First-principles data

Task: estimate the HISS result for ZrTi2Sr3O9 (No. 164).
Answer: computed E_gap 4.51 eV

Task: estimate the optB86b-vdW result for Cu3NiZr4 (No. 123).
Answer: computed E_gap 0.00 eV

Q: What does HSE give for InCaGeH (No. 156)?
A: The computed E_gap is 0.86 eV.

Q: What does HISS give for Ga3Ba2Si (No. 191)?
A: The computed E_gap is 0.00 eV.

Task: estimate the HSE result for Al4Cu2AgIr (No. 35) (on the lattice of IrCoCu2Al4).
Answer: computed E_gap 0.00 eV

Task: estimate the HSE12 result for MoW2Si2C5 (No. 156).
Answer: computed E_gap 0.00 eV

Task: estimate the r²SCAN result for LaBiTiAlO6 (R3).
Answer: computed E_gap 0.29 eV

Q: What does HISS give for Tl2VF4 (No. 139) (+0.8% biaxial strain in the (001) plane) (remark: doubtful)?
A: The computed E_gap is 2.13 eV.

Q: What does PBEsol+DMFT give for PtCoMoTa (No. 2)?
A: The computed E_gap is 0.00 eV.

Q: What does HSE give for CuAt (No. 216)?
A: The computed E_gap is 1.32 eV.

Task: estimate the HSE result for TiZnLu2O6 (No. 148).
Answer: computed E_gap 4.94 eV

Q: What does r²SCAN+SOC give for PtGeTe (P213)?
A: The computed E_gap is 0.38 eV.